Calculated properties

At the r2SCAN meta-GGA level, a N-for-S substitution (N_S) in SnAg₂CaS₄ (space group I4̄2m, no. 121) (on 1 of 16 sublattice sites) shows a lattice constant a of 6.306 Å, a lattice constant c of 9.666 Å, a mean distance from the doped site to its 4 nearest neighbours of 2.192 Å and a change in volume per atom of -6.265 %.